DFT results

1. GaCoLa2Sb (P4/mmm): MACE-MPA-0 (machine-learned potential) wavenumber of the lowest-lying optical phonon at the Brillouin zone centre (negative if imaginary) 36.73 cm⁻¹
2. SnHgAu2TeSe3 (Cm): r²SCAN+SOC (remark: doubtful: it includes the strain energy of another functional's geometry) formation enthalpy -0.1 eV atom⁻¹
3. Li2ZrF6 (P-31m): r²SCAN+D3(BJ) maximum zone-centre vibrational frequency of the computational cell 584.1 cm⁻¹
4. AgZnVO4 (I-4), +0.8% biaxial strain in the (100) plane: DFT-LDA V/N 14 Å^3/atom
5. Au2BaBAs (I4mm): DFT (PBEsol) N(E) within ~0.2 eV of E_F 0.292 states/eV per atom, c11 129.2 GPa, c12 39.99 GPa, c13 42.98 GPa, c33 54.88 GPa, c44 6.15 GPa
6. Te4Sb3AsCl4 (Cm), -3% equibiaxial strain in (001), other strain components zero: rVV10 E_strain 10.90 meV per atom, mean in-plane stress (negative in compression) -2.036 GPa
7. inverse perovskite SnSr3O, +1.6% [001] uniaxial strain, lateral dimensions fixed: SCAN E_strain 2.075 meV per atom, stress along the uniaxial loading direction (positive for tension) 1.493 GPa
8. ZnCdSn3O8 (Cm), +1.5% uniaxial strain along [010]: DFT (r2SCAN) (remark: without LO-TO splitting) highest optical phonon frequency at Γ 667 cm⁻¹
9. VZrHf2N4 (P3m1): DFT (PBEsol) c33 555.5 GPa, c44 105.1 GPa, Hill-averaged Poisson ratio 0.280, speed of sound (longitudinal, polycrystalline) 6.621 km/s, transverse wave speed c_T in a polycrystalline solid 3.658 km/s, Debye temperature derived from elastic moduli 549.5 K
10. Zr2Sc8CdMg (I4/mmm): HISS V/N 24 Å^3/atom
11. Ag3Zn4 (I4/mmm): DFT (r2SCAN) V/N 15 Å^3/atom
12. Ir2NiTa (I-4m2): DFT (r2SCAN) formation enthalpy -0.4 eV atom⁻¹
13. Na3Cl2Br (P-3m1): DFT (r2SCAN) formation enthalpy -2.0 eV atom⁻¹
14. CuAgZr2 (P4/mmm): SOGGA formation enthalpy -0.1 eV atom⁻¹
15. Co5Nb (Cmmm): DFT (r2SCAN) lattice constant a 3.558 Å, lattice parameter c 3.577 Å, mass per unit volume 9.172 g/cm3, mean nearest-neighbour (NN) spacing 2.458 Å, avg. distance from Nb to its 12 NNs 2.594 Å
16. Rb2AsBr5 (I4mm): DFT (r2SCAN) orientationally averaged effective hole mass (harmonic average) 2.607 m_e, maximum zone-centre vibrational frequency of the computational cell 280.0 cm⁻¹